{"compound": "Bi4TeSe2", "space_group": "C2/m", "method": "PBE+D3(BJ)", "cell volume per atom [A^3/atom]": 31.1}
{"compound": "spinel manganese orthotitanate", "space_group": "Fd-3m", "method": "DFT (PBEsol)", "remark": "not the ground state", "largest local magnetic moment (spin contribution) [μ_B]": 4.345, "expt.": "Mn2TiO4 (α, P4122): ordered moment = 4.8 μB (for Mn, Mn II and Mn III sites, neutron diffraction)"}
{"compound": "scandium gallium nitride (Sc2GaN3)", "space_group": "I4/mmm", "system": "(001) facet, t_film = 13.2 Å", "method": "DFT (LDA)", "remark": "doubtful: it includes the strain energy of another functional's geometry", "γ_surf [J/m2]": 1.25}
{"compound": "TiSTe", "space_group": "P3m1", "system": "sheet, 1 layer", "method": "MACE-MPA-0 (machine-learned potential)", "remark": "doubtful: it includes the strain energy of another functional's geometry", "enthalpy of formation [eV atom⁻¹]": -1.03}
{"compound": "tungsten trioxide (WO3)", "space_group": "Cmcm", "system": "neutral vacancy on the oxygen sublattice (next to 1 W), simulation box of 32 atoms", "method": "DFT (r2SCAN)", "calculated width of the largest electronic gap close to E_F [eV]": 1.532, "calculated HOMO-LUMO gap [eV]": 0.000, "expt.": "undoped WO3 (phase not stated): band gap = 2.8 eV (orthorhombic)"}
{"compound": "ZrTiSi4", "space_group": "Amm2", "system": "neutral Zr-on-Ti antisite, 30-atom cell, from the pure elements", "method": "DFT (PBE)", "formation energy E_f [eV]": -0.17}
{"compound": "YGa2 intermetallic", "space_group": "P6/mmm", "system": "(11-20) facet, t_film = 4.2 Å", "method": "PET-OMAD-S (machine-learned potential)", "γ_surf [J/m2]": 1.25}
{"compound": "Hf2CSi", "space_group": "Imm2", "method": "DFT (PBEsol)", "electronic density of states near the Fermi level (within about 0.2 eV) [states/eV per atom]": 0.717, "mean magnitude of the group velocity on the Fermi surface [10⁵ m/s]": 3.344}
{"compound": "In3GaTe2Se2", "space_group": "C2", "system": "(100) facet, t_film = 12.2 Å", "method": "hybrid DFT (HSE06)", "remark": "doubtful: the cells may differ in a second way, such as a distortion that only some of them made, so their differences needn't come from the stated change", "EA [eV]": 4.35}
{"compound": "InGa2AlSb4", "space_group": "R3m", "system": "(11-20) surface, 11.0 Å film", "method": "PBE+D3(BJ)", "remark": "doubtful: it includes the strain energy of another functional's geometry", "γ_surf [J/m2]": 0.63}
{"compound": "LuAu2In intermetallic", "space_group": "Fm-3m", "system": "aluminum incorporated on the indium sublattice, Al doping level: 12.5%", "method": "DFT (r2SCAN)", "unit cell dimension a [Å]": 6.847, "⟨d_NN⟩ (dopant site, 8-fold coordination) [Å]": 2.790, "atomic volume change ΔΩ/Ω_0 [%]": -1.018}
{"compound": "PtCu3 intermetallic", "space_group": "Pm-3m", "system": "neutral vacancy on the copper sublattice, simulation box of 32 atoms", "method": "DFT (PBEsol)", "electronic density of states near the Fermi level (within about 0.4 eV) [states/eV per atom]": 0.445}
{"compound": "GeSi5N8", "space_group": "Pm", "system": "C substituting for N (site 1 of 8), 6.25% C", "method": "DFT (r2SCAN)", "unit cell dimension a [Å]": 7.711, "b [Å]": 2.928, "cell parameter along the c axis [Å]": 7.747, "⟨d_NN⟩ (dopant site, 3-fold coordination) [Å]": 1.836, "atomic volume change ΔΩ/Ω_0 [%]": 1.349}
{"compound": "WNbSi4", "system": "(001) film, about 12 Å thick", "method": "DFT (PBEsol)", "electronic density of states near the Fermi level (within about 0.2 eV) [states/eV per atom]": 0.438}
{"compound": "Al2PAs", "space_group": "R3m", "system": "(11-20) facet, t_film = 7.9 Å", "method": "DFT (PBE)", "EA [eV]": 4.27}
{"compound": "CsCl-type AlCo", "method": "DFT (PBEsol)", "intraband plasma frequency ω_p (isotropic average) [eV]": 4.002, "orientation-averaged ρλ product [10⁻¹⁶ Ω m²]": 17.20}
{"compound": "BaFeNiAl9 intermetallic", "space_group": "P-6m2", "system": "neutral aluminum self-interstitial, vs. pure elements, 24 atoms/cell", "method": "DFT (PBEsol)", "formation energy E_f [eV]": 2.24}
{"compound": "antipolar orthorhombic hafnium oxide", "method": "hybrid DFT (HSE06)", "calculated band gap [eV]": 5.64, "expt.": "HfO2 (phase not stated): band gap = 5.6 eV (approximate, gate dielectric)"}
{"compound": "PbSnS2", "space_group": "P21/m", "system": "sheet, 2 layers", "method": "DFT (LDA)", "remark": "doubtful", "conduction-band effective mass [m_e]": 0.19}
{"compound": "B1 calcium selenide", "system": "neutral lithium interstitial, Se-rich environment, 32 atoms per supercell", "method": "DFT (PBE)", "remark": "doubtful: it includes the strain energy of another functional's geometry", "formation energy E_f [eV]": 1.42}
{"compound": "WMo intermetallic", "system": "slab cut parallel to the (100) plane, approximately 8 Å thick, with Nb on the outermost Mo sites", "method": "DFT (PBE)", "electronic density of states near the Fermi level (within about 0.2 eV) [states/eV per atom]": 1.128}
{"compound": "tungsten iridium oxide (WIrO4)", "space_group": "Cmmm", "system": "(010) facet, t_film = 9.9 Å", "method": "DFT (PBE)", "calculated band gap [eV]": 0.00}
{"compound": "hafnium titanium nitride (HfTiN2)", "space_group": "P4/nmm", "system": "(100) facet, t_film = 4.7 Å", "method": "DFT (PBE)", "electronic density of states near the Fermi level (within about 0.2 eV) [states/eV per atom]": 0.530}
{"compound": "Mn3Ir", "space_group": "P63/mmc", "method": "DFT (PBEsol)", "remark": "doubtful: it includes the strain energy of another functional's geometry", "enthalpy of formation [eV atom⁻¹]": -0.19}
{"compound": "indium gallium aluminum arsenide (InGa2Al2As5)", "space_group": "R3m", "system": "(11-20) facet, t_film = 8.1 Å", "method": "DFT (PBEsol)", "EA [eV]": 4.13}
{"compound": "3R-molybdenum diselenide", "system": "ultrathin sheet, 3 monolayers", "method": "PBE+D3(BJ)", "cleavage energy E_cl [J/m2]": 0.57}
{"compound": "magnesium cadmium zinc telluride (MgCdZnTe3)", "space_group": "P3m1", "system": "(11-20) facet, t_film = 9.1 Å", "method": "DFT (PBE)", "valence band maximum below the vacuum level [eV]": 5.44}
{"compound": "gallium aluminum bismuth arsenide (GaAlBiAs)", "space_group": "I2_12_12_1", "method": "r2SCAN0", "remark": "doubtful: it includes the strain energy of another functional's geometry", "ΔH_mix relative to GaAlBi2 (P-4m2) and GaAlAs2 (P-4m2) [meV atom⁻¹]": 35.50}
{"compound": "vanadium tin selenide (VSnSe4)", "space_group": "C2/m", "method": "DFT (LDA)", "magnetic moment [μB per atom]": 0.11}
{"compound": "nitratine (NaNO3)", "space_group": "R-3c", "system": "Zn substituting for Na, 1 in 8", "method": "PBE+D3", "remark": "doubtful: the moment doesn't fit the electron count, so bands are partly filled on this k-mesh", "total spin magnetic moment of the cell [μ_B]": 0.789, "largest local magnetic moment (spin contribution) [μ_B]": 0.058}
{"compound": "barium chromium arsenide (BaCr2As2)", "space_group": "I4/mmm", "method": "DFT (PBEsol)", "remark": "not the ground state", "enthalpy of formation [eV atom⁻¹]": -0.45}
{"compound": "AuBe intermetallic", "space_group": "P2_13", "system": "gallium incorporated on the gold sublattice, sublattice concentration 1/16", "method": "DFT (PBEsol)", "electronic density of states near the Fermi level (within about 0.4 eV) [states/eV per atom]": 0.136}